First-principles data

Au3AgSr3 in C2/m; r2SCAN meta-GGA; V/N 27.8 Å³/atom
Fe2CaAsN in Cmcm; r2SCAN meta-GGA; V/N 14.4 Å³/atom
Hf2ZrPd4As4 in Pm; r2SCAN meta-GGA; V/N 18.1 Å³/atom
BaZn2Se2O6Cl2 in R-3m; r2SCAN meta-GGA; V/N 16.6 Å³/atom